bare tungsten(110), reaction HfCp(NMe2)3 → C11H22HfN3* + H* (by C-H scission; HfCp(NMe2)3 = (cyclopentadienyl)tris(dimethylamido)hafnium) at a full inhibitor layer of pyridine (bound by pyridine → C5H4N* + ½ H2; 4.7 per nm²), 1.48 nm² surface unit cell; optB88-vdW//r2SCAN+rVV10 (remark: not checked against measurements); transition-state energy (relative to the separated reactants) 2.33 eV; activation barrier (from the adsorbed state) 3.20 eV; shift of the transition-state energy by the inhibitor (inhibited less uninhibited surface, each at its best site) 4.85 eV